Calculated properties

We ran r2SCAN meta-GGA on the (100) surface of La5Pb2Ge2 in Cmce and found that its electron work function is 4.26 eV. We ran r2SCAN meta-GGA on a Be₂Hf₃C₄(1 0 0) slab in Pnnm and found that its electron work function is 3.27 eV. When a Co₂CaSi₂(1 1 6) slab in I4/mmm (no spin) is calculated with DFT (PBEsol), the electron work function is 3.81 eV. When an YGe₃(0 2 1) slab in Cmcm is calculated with DFT-LDA, the electron work function is 4.66 eV. We ran r2SCAN meta-GGA on an InY₂N(1 5 0) slab in Cmcm and found that its electron work function is 3.06 eV. When the (101) surface of La2BiO2 in I4/mmm is calculated with r2SCAN+rVV10, the electron work function is 3.65 eV. When a Tl₂BaO(1 1 0) slab in P4/nmm is calculated with r2SCAN meta-GGA, the electron work function is 2.58 eV. When a Cr₂Zr(2 1 3) slab in I4₁/amd is calculated with r2SCAN meta-GGA, the electron work function is 3.63 eV. When a GaPtS(0 0 1) slab in P2₁/c is calculated with r2SCAN meta-GGA, the electron work function is 5.31 eV.